[r2SCAN] Zr₂MoRu (#225): calculated band gap = 0.0 eV
[PBEsol] HfNb₃AuIn (#1): formation energy = -0.1 eV per atom